First-principles data

r2SCAN gives Hf2ZrRhAu2Al3 (space group Amm2) a density of states within about 0.2 eV of the Fermi energy of 0.426 states/eV per atom.
LDA predicts that orthorhombic VW₂Si₆ (space group C222, orthorhombic) has a density of states within about 0.2 eV of the Fermi energy of 0.283 states/eV per atom.
LDA predicts that a (100) slab of tetragonal Au₂CuIn (space group I4/mmm, tetragonal) (8.3 Å slab) has a density of states within about 0.2 eV of the Fermi energy of 0.311 states/eV per atom.
rev-vdW-DF2 predicts that monoclinic Au₅Zn₂Al₂ (space group C2/m, monoclinic) has a density of states within about 0.2 eV of the Fermi energy of 0.255 states/eV per atom.
MS-PBEl gives a (11-20) slab of trigonal Au₂AgInSb (space group P3m1, trigonal) (8.6 Å slab) a density of states within about 0.2 eV of the Fermi energy of 0.312 states/eV per atom.
r²SCAN+rVV10 predicts that a (100) slab of orthorhombic YNiO₃ (11.0 Å slab) has a density of states within about 0.2 eV of the Fermi energy of 0.117 states/eV per atom, a near-EF spin polarization of 99.37 % and a maximum spin magnetic moment on a single atom of 0.958 μ_B.
PBEsol predicts that the (100) surface of Ni4Au2Sn7 (space group C2/m) (19.7 Å film) has a density of states within about 0.2 eV of the Fermi energy of 0.455 states/eV per atom.
PBEsol predicts that a (010) slab of orthorhombic AgGaS₂ (space group Pmn2₁, orthorhombic) (15.8 Å slab) has a density of states within about 0.2 eV of the Fermi energy of 0.040 states/eV per atom.